{"formula": "triclinic Cu5AlO4", "sg": "P-1", "xc": "r²SCAN", "largest atom-resolved magnetic moment [μ_B]": 0.57, "saturation magnetisation μ_0M_s [T]": 0.00, "abs((N_↑ − N_↓)/(N_↑ + N_↓)) at EF [%]": 0.00, "energy advantage of parallel spin alignment over the best alternative arrangement [meV per magnetic atom]": -36}
{"formula": "orthorhombic SnNbO3F", "sg": "Pna21", "xc": "G0W0 with the Bethe-Salpeter equation (from r2SCAN)", "remark": "estimated for the indirect exciton, with the direct one at 3.69 eV", "calculated optical gap E_opt from G_0W_0 plus the Bethe-Salpeter equation [eV]": 3.60}
{"formula": "trigonal CaMnHf2Se6", "sg": "P312", "xc": "r²SCAN", "net magnetization [μ_B/atom]": 0.00}
{"formula": "orthorhombic CaB2H8", "sg": "Pmna", "measured": "CaB2H8 (phase not stated): density = 1.069 g/cm³", "xc": "r²SCAN", "density ρ [g/cm3]": 1.32, "cohesive energy per atom [eV atom⁻¹]": 3.17}
{"formula": "rhombohedral Al12W5O33", "sg": "R-3", "xc": "r²SCAN", "net magnetization [μ_B/atom]": 0.00}
{"formula": "orthorhombic Li5CuO3", "sg": "Cccm", "xc": "HSE", "calculated minimum direct band gap [eV]": 3.27}
{"formula": "LiFeRh4Al6", "sg": "P4/mmm", "xc": "GGA-PBEsol", "formation energy per atom [eV atom⁻¹]": -0.81}
{"formula": "hexagonal Y6MnTe2", "sg": "P-62m", "xc": "r²SCAN", "compression modulus [GPa]": 55}
{"formula": "orthorhombic Mg4BAsSe4", "sg": "Pca21", "xc": "r2SCAN+rVV10", "calculated energy gap [eV]": 1.24}
{"formula": "orthorhombic CeMnSe3", "sg": "Pnma", "xc": "r²SCAN", "formation energy per atom [eV atom⁻¹]": -1.51}
{"formula": "hexagonal Nb2Mn3Al", "sg": "P63/mmc", "case": "double counting: fixed, bands: pbesol, kelvin: 600", "xc": "PBEsol+DMFT at 600 K with a fixed double counting", "magnetic-ion character at the poorer band edge in DMFT, set to 0 if gapless or if a wide band determines the gap [%]": 0.00}
{"formula": "cubic Mn3Al2C", "sg": "P4132", "xc": "r²SCAN", "largest atom-resolved magnetic moment [μ_B]": 2.63, "saturation magnetisation μ_0M_s [T]": 0.00, "abs((N_↑ − N_↓)/(N_↑ + N_↓)) at EF [%]": 0.00, "energy advantage of parallel spin alignment over the best alternative arrangement [meV per magnetic atom]": -14.1}
{"formula": "orthorhombic YInTiO5", "sg": "Pnma", "xc": "r²SCAN", "atomic volume [Å3/atom]": 12.8}
{"formula": "chalcopyrite BeSiAs2", "xc": "r2SCAN+rVV10", "density ρ [g/cm3]": 4.13, "signed distance to the hull of all other phases (positive above) [meV atom⁻¹]": -118, "cohesive energy per atom [eV atom⁻¹]": 4.00}
{"formula": "triclinic Sr2IrSiSe6", "sg": "P-1", "xc": "r²SCAN", "density ρ [g/cm3]": 5.22, "signed distance to the hull of all other phases (positive above) [meV atom⁻¹]": 71, "cohesive energy per atom [eV atom⁻¹]": 4.24}
{"formula": "PbGeO4", "sg": "P2/c", "case": "(021) surface", "xc": "r²SCAN", "surface energy [J/m²]": 1.03}
{"formula": "monoclinic Co2ClF3", "sg": "P2/m", "xc": "r2SCAN+U+rVV10", "largest atom-resolved magnetic moment [μ_B]": 2.61, "saturation magnetisation μ_0M_s [T]": 0.00, "energy advantage of parallel spin alignment over the best alternative arrangement [meV per magnetic atom]": -17}
{"formula": "monoclinic Sr3Ca2HgO6", "sg": "C2/m", "case": "no spin", "xc": "r²SCAN", "calculated energy gap [eV]": 2.09}
{"formula": "KOsO3", "sg": "R-3", "xc": "HSE", "calculated minimum direct band gap [eV]": 2.21}
{"formula": "(10-12)-oriented trigonal NaNdF4 surface", "sg": "P3", "case": "another cut", "xc": "r²SCAN", "surface energy [J/m²]": 0.79}
{"formula": "orthorhombic Mn2N3", "sg": "Cmc21", "xc": "r²SCAN", "compression modulus [GPa]": 55}
{"formula": "monoclinic Y2CrO6", "sg": "C2/c", "xc": "r²SCAN", "calculated minimum direct band gap [eV]": 2.09}
{"formula": "trigonal RhVS4", "sg": "P-3m1", "xc": "r2SCAN+rVV10", "remark": "the magnetic order is undecided", "largest atom-resolved magnetic moment [μ_B]": 1.06, "saturation magnetisation μ_0M_s [T]": 0.05, "abs((N_↑ − N_↓)/(N_↑ + N_↓)) at EF [%]": 14, "energy advantage of parallel spin alignment over the best alternative arrangement [meV per magnetic atom]": -4}
{"formula": "Mn3Al10", "sg": "P63/mmc", "case": "double counting: fixed, bands: r2scan, kelvin: 600", "xc": "r2SCAN+DMFT at 600 K with a fixed double counting", "magnetic-ion character at the poorer band edge in DMFT, set to 0 if gapless or if a wide band determines the gap [%]": 0.00}